Computed values

DFT (PBE) predicts that ScGaAl$_{2}$O$_{6}$ [R3] has a m$_{e}$* of 0.43 mₑ.

DFT (PBE) gives InGaAs2 [P3m1] a density of 5.199 g/cc, an average distance from each atom to its closest neighbor of 2.543 Å, a lattice constant a of 4.211 Å, a c of 6.955 Å and an average distance from the As site to its 4 nearest neighbors of 2.590 Å.

PET-OMat-S+D3(BJ) (machine-learned potential) gives InGa$_{5}$As$_{3}$P$_{3}$ [P3m1] a V/N of 22.4 Å^3/atom.

EAM (force field) gives TiW [Pm-3m] (-1.2% uniaxial strain along [111]) a V/N of 16.5 Å^3/atom.